At the r2SCAN level, a nanosheet of rhombohedral CrCl3 (1 layer) shows a hole mass (harmonic mean over directions) of 3.021 m_e and a largest spin moment on one atom of 2.956 μB. At the r2SCAN+SOC level, Sc2HfIn (space group P4/mmm) shows a volume of 23 Å³/atom. At the HSE06 level, LuScNb2Si2 (space group P4mm) (remark: doubtful: it includes the strain energy of another functional's geometry) shows an energy of mixing from ScNbSi and LuNbSi in the P4/nmm structure of 4.616 meV/atom. According to TM, Sc5C (space group R-3m) has a density of states within about 0.4 eV of the Fermi level of 1.295 states/eV per atom. According to r2SCAN, BaNi2Si (space group P63/mmc) has a volume of 20 Å³/atom. At the r2SCAN level, a neutral H interstitial in KCrSeTe (space group R3m) (28-atom cell) shows a net spin moment of the cell of 20 μB and a largest spin moment on one atom of 3.205 μB. At the HSEsol level, Zn substituting for Mg in MgHg2Te3 (space group Imm2) (1 in 5) shows a theoretical widest gap near the Fermi level of 0.828 eV and a theoretical gap between filled and empty levels of 0.828 eV. At the PBEsol level, the Ba3Pd2Ge4(110) surface (space group C2/m) (4.0 Å film) shows a density of states within about 0.2 eV of the Fermi level of 0.326 states/eV per atom. At the r2SCAN+SOC level, the (100) surface of Mg8Bi (space group I4/mmm) (19.4 Å film) shows a work function of 3.5 eV. According to PBEsol, Rb3SF (space group Pm-3m) has a bulk modulus of 23 GPa. According to r2SCAN, CrRh3 (space group P-6m2) has a density of states within about 0.2 eV of the Fermi level of 1.087 states/eV per atom and a mean Fermi velocity of 3.631 10⁵ m/s. According to r2SCAN, CoCuSn2 (space group P-6m2) has a lattice constant a of 4.023 Å and a lattice constant c of 10.03 Å. At the r2SCAN+SOC level, Pt3Cu (space group R-3m) shows a density of states within about 0.2 eV of the Fermi level of 1.084 states/eV per atom and a mean Fermi velocity of 3.920 10⁵ m/s. At the HSE06 level, a carbon substitutional on oxygen in alpha-PbO2 (1 in 16) shows a theoretical widest gap near the Fermi level of 1.007 eV and a theoretical gap between filled and empty levels of 1.007 eV. Experiment gives undoped PbO2 (β, P42/mnm) an optical gap of 1.7 eV. At the HSE06 level, the NpI3(0001) surface (space group P63/m) (9.1 Å film) (remark: not the ground state) shows a net moment of 1.0 μB/atom. According to LDA, CdZnGe2As4 (space group I-4) has a theoretical gap between filled and empty levels of 0.088 eV. At the PBEsol level, In substituting for Sn in Zr6PdSn2 (space group P31m) (1 in 6) shows a substitution energy of 0.9 eV. According to r2SCAN, a rhenium substitutional on aluminum (4-fold site) in brownmillerite Ca2Al2O5 (1 in 8) (remark: doubtful: two programs disagree under PBEsol) has a largest spin moment on one atom of 0.904 μB. At the PBEsol level, alpha-Li2O shows an energy of formation of -1.9 eV/atom. In the lab, Li2O (Fm-3m) shows a formation enthalpy of -599 kJ/mol, or -2.07 eV/atom (298 K). According to HSE06, a tin substitutional on zinc in Sc4Ru2ZnGa (space group R-3m) (1 in 4) (remark: doubtful: it includes the strain energy of another functional's geometry) has a substitution energy of -0.2 eV. According to HISS, Au3Bi5Sb (space group P31m) has a density of states within about 0.4 eV of the Fermi level of 0.425 states/eV per atom. According to PBEsol, the WCo3(100) surface (space group Pmmn) (4.0 Å film) has a work function of 5.1 eV. At the vdW-DF2 level, the AuTe2Cl(010) surface (space group Cm) (6.0 Å film) (remark: doubtful) shows a density of states within about 0.2 eV of the Fermi level of 0.352 states/eV per atom. At the HSEsol level, the La6NO5(010) surface (space group C2/m) (16.3 Å film) shows a density of states within about 0.2 eV of the Fermi level of 0.462 states/eV per atom.